Computed values

Compound; Case; Functional; Remark; Activation barrier from the separately adsorbed reactants [eV]
reaction Al(CH3CH(CH2)CH3)3* + Ni(tmeda)Cl2* → Al(CH3CH(CH2)CH3)3Cl* + Ni(tmeda)Cl* on Al/Ni-terminated NiAl(110); tmeda: tetramethylethylenediamine; r2SCAN+rVV10//rev-vdW-DF2; "the same calculation in rev-vdW-DF2 missed its lab check; only an estimate, as no saddle converged"; 0.61
reaction Ir(EtCp)(cod)* + H* → Ir(cod)* + EtCpH* on Si-terminated IrSi(011) (axes b < a < c); EtCpH: 1-ethylcyclopentadiene, cod: 1,5-cyclooctadiene; r2SCAN+rVV10//rev-vdW-DF2; "the same calculation in rev-vdW-DF2 missed its lab check; the path may rise further; the barrier may be far too high, as the path may not begin at the reactant's lowest pose; only an estimate, as no saddle converged"; 1.98
step in which adsorbed AlH(CH₃)₂Cl and adsorbed TaCl₄ react to give adsorbed Ta(CH₃)Cl₄ and adsorbed AlH(CH₃)Cl on Al-terminated Al₃Ta(110); -; r2SCAN+rVV10//rev-vdW-DF2; "the same calculation in rev-vdW-DF2 missed its lab check; the program warned about an electronic state; the saddle is only one stage's, and another may be higher; the barrier may be too low, as DFT didn't follow the whole path; DFT didn't follow the whole path"; 1.90
reaction Ir(MeCp)(cod)* + H* → Ir(cod)* + MeCpH* on Ir(111); MeCpH: 1-methylcyclopentadiene, cod: 1,5-cyclooctadiene; r2SCAN+rVV10//rev-vdW-DF2; "the same calculation in rev-vdW-DF2 missed its lab check; the saddle is only one stage's, and another may be higher; DFT didn't follow the whole path"; 0.84
reaction ScCp2* + AlH(CH3)2Cl* → Sc(CH3)Cp2* + AlH(CH3)Cl* on Al/Sc-terminated Al3Sc(111); -; rev-vdW-DF2; "this method missed its lab check; only an estimate, as no saddle converged"; 1.13
the reaction cyclo[C(CC)CHCHC(CH2)CHCH]* + O* → cyclo[C(CC)CHCHC(CH)CHCH]* + OH* on Ru(0001); -; optB88-vdW//rev-vdW-DF2; the same calculation in rev-vdW-DF2 missed its lab check; 1.70
reaction CH₃CH* + O* → CH₃C* + OH* on the Mo(110) surface; -; rev-vdW-DF2; this method missed its lab check; 1.11
reaction SiN(CH₃)₂* + H* → HN(CH₃)₂* + Si* on Si-terminated TaSi₂(101̄2); -; RPBE//rev-vdW-DF2; "the saddle is only one stage's, and another may be higher; DFT didn't follow the whole path"; 1.13
reaction CH₂CN* + O* → CHCN* + OH* on the Ni(111) surface; -; RPBE//rev-vdW-DF2; -; 1.42
reaction Al(C2H5)* + H* → Al* + C2H6* on Al-terminated θ-CuAl2(001); -; r2SCAN+rVV10//rev-vdW-DF2; "the same calculation in rev-vdW-DF2 missed its lab check; a lower minimum lies just before the saddle"; 1.45
reaction Ti(CH3CH(CH2)CH3)CpCl2* + H* → TiCpCl2* + CH3CH(CH3)CH3* on Al-terminated Al3Ti(110); -; optB88-vdW//rev-vdW-DF2; the same calculation in rev-vdW-DF2 missed its lab check; 0.70
reaction 2 NH2* → NH3* + NH* on N/Ti-terminated TiN(100); -; RPBE//rev-vdW-DF2; -; 0.46
surface reaction MoH₂* + H* → MoH* + H₂* on the Si-terminated (112) surface of tetragonal MoSi₂; -; optB88-vdW//rev-vdW-DF2; "the same calculation in rev-vdW-DF2 missed its lab check; probably too high; only an estimate, as no saddle converged"; 0.91
reaction CoCp2* + H* → Co(Cp)* + CpH* on Co/Si-terminated CoSi(100); -; RPBE//rev-vdW-DF2; "the path may rise further; only an estimate, as no saddle converged"; 1.82
β-Mo₂N(001) surface reaction MoO₂(NH)Br₂(ad) + H(ad) → MoO₂(NH)Br(ad) + HBr(ad) (Mo/N termination); -; rev-vdW-DF2; "this method missed its lab check; close to its periodic image, so may depend on the cell's size; only an estimate, as no saddle converged"; 1.61
ε-TaN(101̄1) surface reaction NH₃(ad) + Br(ad) → NH₂(ad) + HBr(ad) (N termination); -; RPBE//rev-vdW-DF2; "probably too high; only an estimate, as no saddle converged"; 2.00